First-principles data

r2SCAN+rVV10 predicts that a free-standing (101) film of 5 cation layers cut from tetragonal (P42/nmc) ZrO2 (indexed on a 3.6 × 3.6 × 5.2 Å cell, in-plane lattice relaxed, with areas as cut, bare) (remark: not checked against measurements) has an effective coordination number (ECoN) of cation layer 1, counted from the surface (average of the two surfaces) of 6.5, an effective coordination number (ECoN) of cation layer 2, counted from the surface (average of the two surfaces) of 7.2 and an effective coordination number (ECoN) of cation layer 3, counted from the surface (average of the two surfaces) of 7.0.
r2SCAN+rVV10 predicts that an isolated slab with 8 metal-atom layers built from bulk ferroelectric Pca21 HfO2 in the (011) orientation (clean slab at -1.5% equibiaxial strain, polar axis along [001], surfaces named for the initial (as-cut) polarization direction) (remark: not checked against measurements; the film left that phase as it relaxed, and what it became depends on the search) has an effective CN in cation plane 1, counted from the surface toward which the polarization points of 5.7, an effective CN in cation plane 2, counted from the surface toward which the polarization points of 6.6, an effective CN in cation plane 3, counted from the surface toward which the polarization points of 6.5, an effective CN in cation plane 4, counted from the surface toward which the polarization points of 6.5, an effective CN in cation plane 5, counted from the surface toward which the polarization points of 6.5 and an effective CN in cation plane 6, counted from the surface toward which the polarization points of 6.5.
r2SCAN+rVV10 gives an isolated slab with 6 metal-atom layers built from bulk ferroelectric Pca21 Hf0.5Zr0.5O2 in the (100) orientation (polar c axis, layer-by-layer Hf/Zr ordering, 2 adsorbed HCl per face per 26 Å² surface unit cell) (remark: not checked against measurements) an effective CN in cation plane 1, counted from the surface toward which the polarization points of 6.4, an effective CN in cation plane 2, counted from the surface toward which the polarization points of 6.6, an effective CN in cation plane 3, counted from the surface toward which the polarization points of 6.7, an effective CN in cation plane 4, counted from the surface toward which the polarization points of 6.7, an effective CN in cation plane 5, counted from the surface toward which the polarization points of 6.7 and an effective CN in cation plane 6, counted from the surface toward which the polarization points of 6.4.